Calculated properties

Within one-shot HSE06 on r2SCAN+rVV10 orbitals and geometries, a free-standing (110) slab of monoclinic (P21/c) Hf₀.₅Zr₀.₅O₂ with 8 cation layers (Hf and Zr planes interleaved one by one, top and bottom faces each gaining 1 O as peroxide per 38 Å² cell) (remark: not checked against measurements; the k-mesh can miss a band edge) is found to have a bulk-referenced EA on the higher-vacuum-level side of the slab of 1.87 eV and a χ (bulk CBM, lower-E_vac side) of 1.78 eV.

Within one-shot HSE06 on r2SCAN+rVV10 orbitals and geometries, a free-standing (101)-cut membrane of rutile-structured TiO₂ (P42/mnm) comprising 6 cationic layers (2×1, N-substituted faces, 1 × (2 N in place of 3 O) on each side per 50 Å² cell) (remark: not checked against measurements; one-shot gaps come out too wide in this compound; the k-mesh can miss a band edge) is found to have an Eea averaged over the two sides of 4.13 eV and a calculated energy gap (counting any surface states) of 3.7 eV.